DFT results

When Ti6NbMo2Ni3 (Cmmm, no. 65) is calculated with BLYP (remark: doubtful: it includes the strain energy of another functional's geometry), the excess enthalpy over a mechanical mixture of P4/mmm Ti2NbNi and P4/mmm Ti2MoNi is 7.249 meV per atom.